Crystal	Theory	Mo-Cl distance in the transition state (breaking bond) [Å]	Magnitude of the transition state's imaginary frequency (rigid slab) [cm-1]	Net Bader charge on the adsorbate in the transition state [e]	Zero-point correction to the forward barrier [eV]
MoO(CH3)Cl(ads) → MoO(CH3)(ads) + Cl(ads) on the Mo(110) surface	rev-vdW-DF2	2.69	65	-1.34	0.00